Simulation summary

[PBE+U] intermetallic Sr4GdGa9 (space group R-3m, no. 166): formation energy = -0.37 eV per atom
[PBE+rVV10L] WV2ReS8 (tungsten vanadium rhenium sulfide) (space group P-6m2, no. 187) (remark: doubtful: it includes the strain energy of another functional's geometry): formation energy = -0.79 eV per atom
[LAK] TaNb2VN4 (tantalum niobium vanadium nitride) (space group R3m, no. 160) (remark: doubtful: it includes the strain energy of another functional's geometry): formation energy = -0.99 eV per atom
[TPSS] Cd2SnZnO4 (space group Pm) (remark: doubtful: it includes the strain energy of another functional's geometry): formation energy = -1.13 eV per atom
[r²SCAN] Mg3SnO4 (magnesium tin oxide) (space group Cm, no. 8) (remark: doubtful: it includes the strain energy of another functional's geometry): formation energy = -2.47 eV per atom
[GGA-PBE] TaNb2WO8 (tantalum niobium tungsten oxide) (space group Cmm2, no. 35) (remark: doubtful: it includes the strain energy of another functional's geometry): formation energy = -2.31 eV per atom
[MACE-MPA-0 (machine-learned potential)] YScGaN3 (yttrium scandium gallium nitride) (space group Pm, no. 6): formation energy = -1.15 eV per atom
[PBE+D3(BJ)] CdI2-type silicon disulfide: formation energy = -0.72 eV per atom; vs experimental value: SiS2 (Ibam): formation enthalpy -250.6 kJ/mol (298 K)